First-principles data

iron gallium vanadium oxide (Fe$_{2}$GaVO$_{6}$) (space group P2$_{1}$/m) by r2SCAN+U => formation energy -2.00 eV per atom
palladium ruthenium molybdenum oxide (PdRuMoO$_{6}$) (space group P1) by r2SCAN => formation energy -1.39 eV per atom
Y2ZnRuO6 (space group Ibca) by r2SCAN => density 5.69 g/cm³, energy above competing phases 163 meV/atom, cohesive energy 5.80 eV/atom
lithium tin arsenide (LiSn$_{2}$As$_{2}$) (space group R$\bar{3}$m) by rev-vdW-DF2 => density 5.35 g/cm³, energy above competing phases 52 meV/atom, states at Fermi level 0.42 per eV per atom
barium vanadium selenide (BaVSe$_{4}$) (space group Pna2$_{1}$) by r2SCAN => density 5.33 g/cm³, energy above competing phases 3 meV/atom, cohesive energy 4.04 eV/atom
Cu3SnO5 (space group P1) by r2SCAN+rVV10 => volume 10.8 Å³ per atom
V$_{3}$(BO$_{3}$)$_{2}$ (space group Pnnm), double counting: following, bands: r2scan, kelvin: 600 by r2SCAN+DMFT at 600 K, paramagnetic => gap of the paramagnet by DMFT 3.7 eV, paramagnet's largest lasting local moment along one axis by DMFT 2.95 μB, largest instantaneous local moment along one axis by DMFT 3.01 μB
LiAc$_{2}$AgAs$_{2}$Te (space group R3m) by r2SCAN+rVV10 => density 7.02 g/cm³, cohesive energy 4.32 eV/atom
lanthanum silver ruthenium oxide (LaAgRuO$_{4}$) (space group P1) by r2SCAN+U => largest atomic moment 1.54 μB, magnetisation 0.02 T, size of the spin polarisation at Fermi level 20 %
GaNb3N6 (space group Ia-3) by r2SCAN => theoretical band gap 0.22 eV
tantalum germanide (Ta$_{4}$Ge) (space group P2$_{1}$/c) by r2SCAN => volume 17.6 Å³ per atom
Mn2Ir3B2 (space group Cmmm) by r2SCAN => largest atomic moment 3.89 μB, magnetisation 0.00 T, size of the spin polarisation at Fermi level 0.00 %, lead of parallel spins over the best other order -190.1 meV per magnetic atom
intermetallic VWCr$_{2}$ (space group P$\bar{3}$m1) by r2SCAN => net magnetic moment 0.00 μB per atom
IrPtSnSiSb (space group P21) by r2SCAN+rVV10 => density 11.34 g/cm³, energy above competing phases 42 meV/atom, cohesive energy 5.50 eV/atom, states at Fermi level 0.28 per eV per atom
molybdenum technetium carbide (Mo$_{3}$TcC$_{2}$) (space group P2$_{1}$) by r2SCAN => density 9.29 g/cm³, energy above competing phases 43 meV/atom, cohesive energy 6.47 eV/atom, states at Fermi level 0.64 per eV per atom
Cu3NbTe4 (space group P3m1) by r2SCAN+rVV10 => formation energy -0.09 eV per atom
AgAuIn3AsTe4 (space group C2) by G0W0 with spin-orbit coupling => theoretical band gap 0.92 eV
SrCaFe$_{2}$As$_{3}$P (space group Pm) by PBEsol => density 5.45 g/cm³, energy above competing phases 65 meV/atom, states at Fermi level 0.44 per eV per atom
BeSi(AsO$_{4}$)$_{2}$ (space group P$\bar{4}$) by the RPA on formation and cohesion (on r2SCAN's orbitals) => cohesive energy by the RPA 4.82 eV per atom
nickel chromium oxide (NiCr$_{3}$O$_{6}$) (space group R$\bar{3}$m) by r2SCAN+U (remark: the magnetic order is undecided) => net magnetic moment 0.60 μB per atom
SrLa$_{3}$SbSe$_{4}$ (space group P2/m) by r2SCAN => net magnetic moment 0.00 μB per atom
SrBr$_{2}$Cl$_{4}$ (space group Cmce) by r2SCAN+rVV10 => formation energy -1.28 eV per atom
iron boride (Fe$_{2}$B$_{7}$) (space group Pbam) by PBEsol+DMFT at 600 K with a fixed double counting => magnetic ions' share of the states at the poorer edge of the gap by DMFT, taken as 0 if there is no gap or a wide band sets it 0.00 %
MnHf(BO$_{3}$)$_{2}$ (space group R$\bar{3}$) by r2SCAN+U => volume 10.3 Å³ per atom
Fe4Be3Si (space group I4/mcm), (112) surface by PBEsol => surface energy 2.77 J/m²
gillespite II (BaFeSi$_{4}$O$_{10}$) by r2SCAN+U => formation energy -3.00 eV per atom
ruthenium germanide (Ru$_{3}$Ge$_{7}$) (space group Im$\bar{3}$m) by r2SCAN => net magnetic moment 0.00 μB per atom
CaS3O9 (space group C2) by HSE06 => theoretical least direct gap 4.18 eV, density 2.16 g/cm³, energy above competing phases 14 meV/atom
calcium manganese carbide (CaMn$_{4}$C$_{3}$) (space group P4/mmm) by PBEsol => volume 10.8 Å³ per atom
intermetallic V$_{2}$Pd$_{4}$Au$_{3}$ (space group Immm) by r2SCAN => shear modulus 50 GPa, Young's modulus 136 GPa
PdAs2 (space group Pa-3), double counting: fixed, bands: r2scan, kelvin: 600 by r2SCAN+DMFT at 600 K with a fixed double counting => magnetic ions' share of the states at the poorer edge of the gap by DMFT, taken as 0 if there is no gap or a wide band sets it 0.00 %
intermetallic Sr$_{2}$CoRh$_{2}$ (space group P$\bar{3}$m1) by r2SCAN => shear modulus 18 GPa, Young's modulus 46 GPa